Simulation summary

We ran r2SCAN on an O atom (bonded to 1 In, 1 Ga and 1 Zn; 3.76 Å from the defect) at an O vacancy (charge +2; the missing O was bonded to 1 Ga and 3 Zn; nearest metals Zn at 2.1 Å, Zn at 2.1 Å, Ga at 2.1 Å, Zn at 2.3 Å and Ga at 3.1 Å) in amorphous InGaZnO₄ (remark: not checked against measurements; a learned potential made the glass; without the cell's charged background, about 0.2 eV higher per unit of positive charge; with the core hole its sign may differ) and found that its initial-state oxygen 1s core-electron binding energy minus its mean value in the film without defects is -0.32 eV and its initial-state ΔBE(O 1s) vs. the same atom without the defect is -0.04 eV.
When an O atom (bonded to 1 In, 1 Ga and 1 Zn; 2.91 Å from the defect) at an O vacancy holding two H (charge +2; as one H on metal and a hydroxyl; the missing O was bonded to 1 In and 3 Zn; nearest metals Zn at 1.9 Å, Zn at 2.0 Å, Zn at 2.4 Å, In at 2.6 Å and Ga at 3.1 Å) in In-Ga-Zn oxide (amorphous, 1:1:4 metal atomic ratio) is calculated with r2SCAN (remark: not checked against measurements; a learned potential made the glass; without the cell's charged background, about 0.2 eV higher per unit of positive charge; with the core hole its sign may differ), the initial-state oxygen 1s core-electron binding energy minus its mean value in the film without defects is 0.81 eV and the initial-state ΔBE(O 1s) vs. the same atom without the defect is 0.43 eV.
When an O atom (bonded to 4 In; 3.42 Å from the defect) at an O vacancy (charge 0; the missing O was bonded to 3 In; nearest metals In at 1.9 Å, In at 2.5 Å, In at 2.5 Å, In at 3.1 Å and In at 3.3 Å) in amorphous In-Zn oxide (In:Zn = 5:1) is calculated with r2SCAN (remark: not checked against measurements; a learned potential made the glass; it may ionize in a larger cell; with the core hole its sign may differ), the initial-state oxygen 1s core-electron binding energy minus its mean value in the film without defects is 0.33 eV and the initial-state ΔBE(O 1s) vs. the same atom without the defect is -0.06 eV.
When an O atom (bonded to 3 In and 1 Zn; 3.09 Å from the defect) at an O vacancy holding two H (charge 0; as two H on metals; the missing O was bonded to 3 In and 1 Zn; nearest metals In at 2.0 Å, In at 2.5 Å, Zn at 2.5 Å, In at 2.7 Å and In at 2.8 Å) in In-Ga-Zn oxide (amorphous, 5:1:3 metal atomic ratio) is calculated with r2SCAN (remark: not checked against measurements; a learned potential made the glass; includes a lasting rearrangement of the glass; with the core hole its sign may differ), the initial-state oxygen 1s core-electron binding energy minus its mean value in the film without defects is 0.23 eV and the initial-state ΔBE(O 1s) vs. the same atom without the defect is 0.05 eV.
When an O atom (bonded to 3 In and 1 Ga; 2.95 Å from the defect) at an O vacancy holding two H (charge +2; as one H on metal and a hydroxyl; the missing O was bonded to 4 In; nearest metals In at 2.0 Å, In at 2.3 Å, In at 2.4 Å, In at 2.7 Å and In at 3.6 Å) in In-Ga-Zn oxide (amorphous, 2:1:1 metal atomic ratio) is calculated with r2SCAN (remark: not checked against measurements; a learned potential made the glass; without the cell's charged background, about 0.2 eV higher per unit of positive charge; with the core hole its sign may differ), the initial-state oxygen 1s core-electron binding energy minus its mean value in the film without defects is 0.41 eV and the initial-state ΔBE(O 1s) vs. the same atom without the defect is 0.18 eV.
We ran r2SCAN on an O atom (bonded to 2 In and 2 Zn; 2.88 Å from the defect) at an O vacancy holding one H (charge +1; as H on metal; the missing O was bonded to 2 In and 1 Zn; nearest metals Zn at 1.8 Å, In at 2.1 Å, Zn at 2.7 Å, In at 2.7 Å and Zn at 2.9 Å) in amorphous In-Zn oxide (In:Zn = 1:3) (remark: not checked against measurements; a learned potential made the glass; includes a lasting rearrangement of the glass; without the cell's charged background, about 0.2 eV higher per unit of positive charge; with the core hole its sign may differ) and found that its initial-state oxygen 1s core-electron binding energy minus its mean value in the film without defects is 0.04 eV and its initial-state ΔBE(O 1s) vs. the same atom without the defect is 0.15 eV.
We ran r2SCAN on an O atom (bonded to 3 Ga; 3.56 Å from the defect) at an O vacancy holding one H (charge +1; as H on metal; the missing O was bonded to 2 Ga and 1 Zn; nearest metals Ga at 2.0 Å, Ga at 2.0 Å, Zn at 2.9 Å, Ga at 3.2 Å and Ga at 3.3 Å) in In-Ga-Zn oxide (amorphous, 1:3:2 metal atomic ratio) (remark: not checked against measurements; a learned potential made the glass; without the cell's charged background, about 0.2 eV higher per unit of positive charge; with the core hole its sign may differ) and found that its initial-state oxygen 1s core-electron binding energy minus its mean value in the film without defects is 0.44 eV and its initial-state ΔBE(O 1s) vs. the same atom without the defect is -0.02 eV.
When an O atom (bonded to 2 Ga and 1 Zn; 2.96 Å from the defect) (the higher in shift of 2 such) at an O vacancy holding one H (charge +1; as H on metal; the missing O was bonded to 1 Ga and 3 Zn; nearest metals Zn at 1.7 Å, Zn at 1.8 Å, Zn at 2.6 Å, Ga at 3.2 Å and Ga at 3.2 Å) in gallium zinc oxide (amorphous, 1 Ga per 1 Zn) is calculated with r2SCAN (remark: not checked against measurements; a learned potential made the glass; includes a lasting rearrangement of the glass; without the cell's charged background, about 0.2 eV higher per unit of positive charge; with the core hole its sign may differ), the initial-state oxygen 1s core-electron binding energy minus its mean value in the film without defects is 0.34 eV and the initial-state ΔBE(O 1s) vs. the same atom without the defect is 0.19 eV.
We ran r2SCAN on an O atom (bonded to 1 In and 3 Zn; 3.14 Å from the defect) at interstitial H (charge -1; as H on metal; nearest metals Zn at 1.7 Å, In at 1.8 Å, In at 2.4 Å, In at 3.1 Å and Zn at 3.6 Å) in In-Ga-Zn oxide (amorphous, 2:1:2 metal atomic ratio) (remark: not checked against measurements; a learned potential made the glass; usually not the lowest form at this charge; without the cell's charged background, about 0.2 eV higher per unit of positive charge; with the core hole its sign may differ) and found that its initial-state oxygen 1s core-electron binding energy minus its mean value in the film without defects is -0.21 eV and its initial-state ΔBE(O 1s) vs. the same atom without the defect is -0.12 eV.
We ran r2SCAN on an O atom (bonded to 4 Zn; 2.84 Å from the defect) at interstitial H (charge +1; as a hydroxyl; nearest metals Zn at 2.3 Å, Zn at 2.4 Å, Zn at 2.5 Å, Zn at 2.7 Å and Zn at 3.0 Å) in gallium zinc oxide (amorphous, 1 Ga per 5 Zn) (remark: not checked against measurements; a learned potential made the glass; without the cell's charged background, about 0.2 eV higher per unit of positive charge; with the core hole its sign may differ) and found that its initial-state oxygen 1s core-electron binding energy minus its mean value in the film without defects is 0.39 eV and its initial-state ΔBE(O 1s) vs. the same atom without the defect is 0.04 eV.
We ran r2SCAN on an O atom (bonded to 4 In; 3.64 Å from the defect) at an O vacancy holding one H (charge -1; as H on metal; the missing O was bonded to 4 In; nearest metals Ga at 1.6 Å, In at 2.2 Å, In at 2.3 Å, In at 2.6 Å and In at 3.7 Å) in indium gallium oxide (amorphous, 3 In per 1 Ga) (remark: not checked against measurements; a learned potential made the glass; it may ionize in a larger cell; metals trap two of the electrons, and in HSE06 such forms are almost never as stable as charge +1; without the cell's charged background, about 0.2 eV higher per unit of positive charge; with the core hole its sign may differ) and found that its initial-state oxygen 1s core-electron binding energy minus its mean value in the film without defects is 0.21 eV and its initial-state ΔBE(O 1s) vs. the same atom without the defect is -0.20 eV.
When an O atom (neighbours Zn at 1.95 Å (which has 4 O), Zn at 1.99 Å (5 O), Zn at 2.06 Å (5 O), In at 2.16 Å (6 O)) in In-Ga-Zn oxide (amorphous, 1:1:2 metal atomic ratio) (defect-free, quenched sample 6) is calculated with r2SCAN (remark: not checked against measurements; a learned potential made the glass), the initial-state oxygen 1s core-electron binding energy minus its mean value in the film without defects is -0.37 eV.